Simulation summary

According to r²SCAN, Na2P2S6 (P21/m) has a bulk modulus of 13 GPa.
At the r²SCAN level, NiCu (P63/mmc) shows a bulk modulus of 193 GPa.
According to r²SCAN, L12 NdPt3 has a bulk modulus of 170 GPa.
At the r²SCAN level, CaFeB4 (Pbam, no. 55) shows a bulk modulus of 182 GPa.
At the r2SCAN+rVV10 level, Ca4YSe5 (I4/mmm, no. 139) shows a bulk modulus of 60 GPa.
According to r²SCAN, marcasite FeTe2 (Pnnm) has a bulk modulus of 97 GPa.
At the r²SCAN level, Cr2FePd9 (P4/mmm) shows a bulk modulus of 172 GPa.
At the r²SCAN level, Y5Cu3 (P4/mmm, no. 123) shows a bulk modulus of 59 GPa.
At the r2SCAN+rVV10 level, Ca(N2H4)2(BH4)2 (C2/m, no. 12) shows a bulk modulus of 21 GPa.
According to r²SCAN, V5W3 (Cmmm, no. 65) has a bulk modulus of 238 GPa.
According to r²SCAN, NiRuAl2 (P4/mmm, no. 123) has a bulk modulus of 194 GPa.
At the r²SCAN level, La3Zn2Ge4 (C2/m, no. 12) shows a bulk modulus of 77 GPa.
At the r²SCAN level, HoCd3 (Cmcm, no. 63) shows a bulk modulus of 65 GPa.
At the r²SCAN level, HfZr2Pt9 (P4/mmm) shows a bulk modulus of 245 GPa.
According to r²SCAN, K2La2O(BO3)2 (P21/c) has a bulk modulus of 81 GPa.
At the r²SCAN level, Ti5Ru6Sn (Immm, no. 71) shows a bulk modulus of 228 GPa.
At the r2SCAN+rVV10 level, Y2AgTe (Cmcm, no. 63) shows a bulk modulus of 68 GPa.
At the r²SCAN level, Sc3Ru4Sn (R-3m, no. 166) shows a bulk modulus of 166 GPa.
According to r²SCAN, ZrRuC (P-62m, no. 189) has a bulk modulus of 260 GPa.
According to r²SCAN, RuPtAl2 (P4/mmm, no. 123) has a bulk modulus of 217 GPa.
At the r²SCAN level, Ba2Ir2Ga2B (C2/m, no. 12) shows a bulk modulus of 45 GPa.
According to r²SCAN, LaY3S4 (Pm-3m, no. 221) has a bulk modulus of 95 GPa.
According to r²SCAN, PtAu2Zn7 (P3m1) has a bulk modulus of 108 GPa.
According to r²SCAN, Ca2Cu2Al (C2/c, no. 15) has a bulk modulus of 53 GPa.